[r2SCAN+U ΔSCF] SrAlSiN₃ [P2₁, monoclinic]: Stokes shift ΔS for Ce³⁺ ions = 0.36 eV